Calculated properties

| crystal | system | theory | remark | result |
|---|---|---|---|---|
| bare (110) face of tungsten | MoO2Cl2 adsorbed on a full inhibitor layer of acetylacetone (enol) (bound by Hacac → C5H7O2* + ½ H2; 2.7 per nm²), less one molecule per cell,, cell footprint 1.48 nm² | transition-state theory on rev-vdW-DF2//r2SCAN+rVV10 | not checked against measurements; its electronic state is in doubt; with estimated vibrations | Arrhenius activation energy E_a,des for desorption of the intact molecule, T = 400 °C 4.82 eV; log10 k_des (k_des in s⁻¹) for desorption of the intact molecule at 250 °C -28.5; log10 k_des (k_des in s⁻¹) for desorption of the intact molecule at 400 °C -18.1; log10 k_des (k_des in s⁻¹) for desorption of the intact molecule at 550 °C -11.5 |
| non-crystalline Si3N4 with 4.3 surface NH2 and 4.3 surface NH per square nanometer | acetylacetone (enol) adsorbed, cell footprint 1.16 nm² | transition-state theory on HSE06-D3(BJ)//r2SCAN+rVV10 | not checked against measurements; one patch of a glass that a learned potential made; the slab has a lower form | Arrhenius activation energy E_a,des for desorption of the intact molecule, T = 250 °C 0.64 eV; log10 k_des (k_des in s⁻¹) for desorption of the intact molecule at 150 °C 9.7; log10 k_des (k_des in s⁻¹) for desorption of the intact molecule at 250 °C 11.2; log10 k_des (k_des in s⁻¹) for desorption of the intact molecule at 350 °C 12.2; log10 k_des (k_des in s⁻¹) for desorption of the intact molecule at 450 °C 12.9 |
| bare Ru(0001) | (diisopropylamino)silane adsorbed, 1.01 nm² cell | transition-state theory on r2SCAN+rVV10 | a lower, reacted state exists | Arrhenius activation energy E_a,des for desorption of the intact molecule, T = 250 °C 1.07 eV; log10(ν_des / s⁻¹) for desorption of the intact molecule at 250 °C 18.0; log10 k_des (k_des in s⁻¹) for desorption of the intact molecule at 150 °C 5.3; log10 k_des (k_des in s⁻¹) for desorption of the intact molecule at 250 °C 7.7; log10 k_des (k_des in s⁻¹) for desorption of the intact molecule at 350 °C 9.4; log10 k_des (k_des in s⁻¹) for desorption of the intact molecule at 450 °C 10.5 |
| a-Al2O3 slab with 7.2 surface OH per nm² | pyrrole adsorbed, cell footprint 1.11 nm² | transition-state theory on ωB97M-V//r2SCAN+rVV10 | not checked against measurements; includes a surface proton's move; one patch of a glass that a learned potential made; the slab has a lower form | Arrhenius activation energy E_a,des for desorption of the intact molecule, T = 250 °C 0.89 eV; log10 k_des (k_des in s⁻¹) for desorption of the intact molecule at 150 °C 6.0; log10 k_des (k_des in s⁻¹) for desorption of the intact molecule at 250 °C 8.0; log10 k_des (k_des in s⁻¹) for desorption of the intact molecule at 350 °C 9.4; log10 k_des (k_des in s⁻¹) for desorption of the intact molecule at 450 °C 10.3 |
| a-SiO2 slab with 4.1 surface OH per nm² | Mo(CO)6 adsorbed on a full inhibitor layer of bis(dimethylamino)dimethylsilane (bound by SiMe2(NMe2)2 + H* → SiC4H12N* + C2H7N; 2.1 per nm²), less one molecule per cell,, cell footprint 1.45 nm² | transition-state theory on rev-vdW-DF2//r2SCAN+rVV10 | not checked against measurements; one patch of a glass that a learned potential made; the reference layer relaxed to a lower form; the slab has a lower form; with estimated vibrations | Arrhenius activation energy E_a,des for desorption of the intact molecule, T = 250 °C 0.38 eV; log10 k_des (k_des in s⁻¹) for desorption of the intact molecule at 150 °C 11.8; log10 k_des (k_des in s⁻¹) for desorption of the intact molecule at 250 °C 12.7 |
| bare (110) face of molybdenum | bis(tert-butylimido)bis(dimethylamido)molybdenum adsorbed on a full inhibitor layer of aniline (bound by aniline → C6H6N* + ½ H2; 2.6 per nm²), cell footprint 1.54 nm² | transition-state theory on optB88-vdW//r2SCAN+rVV10 | not checked against measurements; with estimated vibrations | Arrhenius activation energy E_a,des for desorption of the intact molecule, T = 250 °C 0.97 eV; log10 k_des (k_des in s⁻¹) for desorption of the intact molecule at 150 °C 8.1; log10 k_des (k_des in s⁻¹) for desorption of the intact molecule at 250 °C 10.3; log10 k_des (k_des in s⁻¹) for desorption of the intact molecule at 350 °C 11.8 |
| amorphous HfO2 with 6.7 OH per nm² | (3-aminopropyl)triethoxysilane adsorbed, 1.19 nm² cell | transition-state theory on rev-vdW-DF2//r2SCAN+rVV10 | not checked against measurements; one patch of a glass that a learned potential made | Arrhenius activation energy E_a,des for desorption of the intact molecule, T = 250 °C 1.65 eV; log10 k_des (k_des in s⁻¹) for desorption of the intact molecule at 150 °C 1.5; log10 k_des (k_des in s⁻¹) for desorption of the intact molecule at 250 °C 5.3; log10 k_des (k_des in s⁻¹) for desorption of the intact molecule at 350 °C 7.8; log10 k_des (k_des in s⁻¹) for desorption of the intact molecule at 450 °C 9.6 |
| bare TiN(100) surface | pentakis(dimethylamido)tantalum adsorbed, cell footprint 1.16 nm² | transition-state theory on optB88-vdW//r2SCAN+rVV10 | not checked against measurements; crowded by its periodic images | Arrhenius activation energy E_a,des for desorption of the intact molecule, T = 250 °C 1.67 eV; log10 k_des (k_des in s⁻¹) for desorption of the intact molecule at 150 °C 3.8; log10 k_des (k_des in s⁻¹) for desorption of the intact molecule at 250 °C 7.6; log10 k_des (k_des in s⁻¹) for desorption of the intact molecule at 350 °C 10.2; log10 k_des (k_des in s⁻¹) for desorption of the intact molecule at 450 °C 12.0 |